Computed values

We ran r²SCAN on substitutional Al on the Zn site in rhombohedral GaInZnO4 (R3m) (ordered approximant, net defect charge +1 e) and found that its displacement of Al from the lattice site is 0.02 Å.